Crystal	Symmetry	Functional	Remark	low-frequency dielectric constant
nickel metavanadate	C2/m	r²SCAN+U and HSE06	-	12.8
C6H8MnN8O4	Pnnm	r²SCAN+rVV10 and HSE06	has imaginary modes	3.7
sodium perrhenate	I4_1/a	DFT (r2SCAN)	-	7.1
tantalum oxyphosphate	Cc	DFT (r2SCAN)	-	54.5